[PET-OMat-S (machine-learned potential)] TaNbC in P3m1, trigonal, (1,1) superlattice: bulk modulus B = 220 GPa